Simulation summary

| Formula | Space group | Case | Method | Remark | Result |
|---|---|---|---|---|---|
| Y4AsTe3 | I4/mmm | (100) slab, 12.0 Å thick film | DFT-PBEsol | - | N(E) within ~0.2 eV of EF 0.518 states/eV per atom |
| PtAgBi2 | P-3m1 | - | DFT-r2SCAN | - | N(E) within ~0.2 eV of EF 0.341 states/eV per atom; mean Fermi speed 7.873 10⁵ m/s |
| NiAu2Zn3 | - | (101)-cut slab, thickness ≈ 9 Å, indices referred to the ordered cell, Ag substituted for the outermost Au | DFT-r2SCAN | - | N(E) within ~0.2 eV of EF 0.313 states/eV per atom |
| NbV5W4 | P4/mmm | (101) slab, 12.0 Å thick film | BLYP | - | N(E) within ~0.2 eV of EF 0.964 states/eV per atom |
| half-Heusler HoAuPb | - | - | WC | - | N(E) within ~0.2 eV of EF 6.166 states/eV per atom; mean Fermi speed 0.351 10⁵ m/s; spin polarization around the Fermi energy -95.30 %; maximum atom-resolved spin moment 3.599 Bohr magnetons |
| InVSe2 | P-6m2 | - | HISS | - | N(E) within ~0.2 eV of EF 0.390 states/eV per atom; mean Fermi speed 4.964 10⁵ m/s |
| BaGa5 | - | (10-10)-cut slab, approximately 8 Å thick, with Au on the outermost Ga sites | rMS-RPBEl | doubtful | N(E) within ~0.2 eV of EF 0.406 states/eV per atom |
| YCo2AlC | Cmcm | - | r2SCAN+rVV10 | - | N(E) within ~0.2 eV of EF 0.510 states/eV per atom |
| ScAlGe | - | (100) film, about 8 Å thick (on the ordered crystal's own axes), with Tl for the outermost Al | WC | - | N(E) within ~0.2 eV of EF 0.521 states/eV per atom |
| Sc2Pd2Ag | P4/mbm | (100) slab, 14.7 Å thick film | SOGGA | doubtful | N(E) within ~0.2 eV of EF 0.773 states/eV per atom |
| YbCuSb2 | P4/nmm | - | DFT-HSE06 | - | N(E) within ~0.2 eV of EF 0.368 states/eV per atom |
| SrCa2Cu9 | C2/m | (100) slab, 4.2 Å thick film | HISS | doubtful: the k-mesh, or the interpolation on it, may be too coarse | N(E) within ~0.2 eV of EF 0.239 states/eV per atom |